First-principles data

* Ba3SrSi8O8N8 in P1, triclinic: r2SCAN meta-GGA bulk modulus divided by modulus of rigidity 1.71, longitudinal wave velocity 6.00 km/s, transverse acoustic velocity 3.44 km/s, average sound velocity 3.82 km/s, Debye temperature TD 477 K, minimal lattice thermal conductivity (k_min) 1.3 W m-1 K-1
* barium chromium sulfide (BaCr4S7) in P2_1/c, monoclinic: r2SCAN meta-GGA bulk modulus 63 GPa
* FePd12In3 in P4/mmm: r2SCAN meta-GGA elastic stiffness constant C11 198 GPa, elastic stiffness constant C12 148 GPa, elastic stiffness constant C13 151 GPa, elastic stiffness constant C33 192 GPa, elastic stiffness constant C44 71.2 GPa, elastic stiffness constant C66 71.6 GPa
* Y3Ru2 in P63/m: r2SCAN meta-GGA ρλ figure of merit along the worst transport axis 57.5 ×10⁻¹⁶ Ω m²
* yttrium iridium tin silicide (Y2Ir5SnSi2) in P4/mbm, tetragonal: r2SCAN meta-GGA volume-normalized absorption cross section of a small nanosphere in water (400–700 nm) 17 μm²/μm³, volume-normalized absorption cross section of a small nanosphere in water (700–1350 nm) 3.5 μm²/μm³
* calcium silver oxide (CaAgO2) in Cmmm, orthorhombic: HSE06 hybrid DFT computed electronic band gap 0.00 eV
* YScAgAu in P4mm: r2SCAN meta-GGA (remark: metallic, and in good metals electrons carry most of the heat) electronic contribution to the thermal conductivity at 300 K (Wiedemann–Franz law) 25 W m-1 K-1, bulk modulus divided by modulus of rigidity 2.76, longitudinal wave velocity 3.98 km/s, transverse acoustic velocity 1.97 km/s, average sound velocity 2.21 km/s, Debye temperature TD 237 K, minimal lattice thermal conductivity (k_min) 0.57 W m-1 K-1
* lanthanum cerium iodide (LaCe2I6) in P-1, triclinic: r²SCAN+rVV10 electron effective mass m* 40.00 m_0
* Lu2Ni2Al in Immm: r2SCAN meta-GGA interband part of Im ε(ω) at a photon energy of 0.5 eV 75, interband part of Im ε(ω) at a photon energy of 0.75 eV 44, interband part of Im ε(ω) at a photon energy of 1 eV 29, interband part of Im ε(ω) at a photon energy of 1.25 eV 24, interband part of Im ε(ω) at a photon energy of 1.5 eV 21, interband part of Im ε(ω) at a photon energy of 2 eV 17
* La-Ag-Sn compound La2AgSn in P4/mmm, tetragonal: r2SCAN meta-GGA hyperbolic bandwidth 0.00 eV, mean imaginary part of the interband dielectric function from 800 to 2500 nm 29
* Ba-Mg-Pt-Ga compound BaMg2PtGa in I4mm, tetragonal: r2SCAN meta-GGA volume per atom 24.3 Å3/atom
* Ra-Pd compound Ra4Pd in P2/m, monoclinic: r²SCAN+rVV10 formation energy per atom -0.23 eV per atom
* Sr-Pd-Pt compound Sr4PdPt in P4/mmm, tetragonal: r2SCAN meta-GGA reflectivity at 450 nm 38 %, reflectivity at 550 nm 74 %, reflectivity at 633 nm 68 %, reflectivity at 650 nm 67 %
* rubidium barium bromide (RbBaBr3) in Pnma, orthorhombic: r²SCAN + SOC valence-band spin splitting Δv 0.00 meV, VB spin-splitting coefficient α 0.00 eV Å, magnitude of the conduction-band spin splitting 0.00 meV, spin-splitting coefficient α for conduction electrons 0.00 eV Å
* LiTl2ScF6 in Fm-3m: r²SCAN shifted to the HSE06 gap zero-frequency electronic refractive index 1.78, ion-clamped dielectric constant 3.19, index of refraction at 589 nm 1.82, Abbe number 35, direct-transition absorption onset at α = 1 × 10⁴ cm⁻¹ 5.52 eV, computed offset of the absorption onset above the band gap 0.00 eV
* Ba2In4GaGe3 in P-4m2: r2SCAN meta-GGA mean Bader atomic volume of barium 28.7 Å^3, mean Bader atomic volume of indium 26.0 Å^3, mean Bader atomic volume of gallium 24.9 Å^3, mean Bader atomic volume of germanium 28.1 Å^3